{"formula": "baddeleyite-type HfO2", "case": "W–Si complex (W_Hf–Si_Hf), net spin 0 μB at charge +2 and 1 μB at charge +1", "xc": "HISS", "remark": "such values missed their lab check", "vertical optical emission energy, conduction band to defect, charge +2 before capture [eV]": 2.04, "vertical photoionization energy for electron emission from charge state +1 [eV]": 4.04}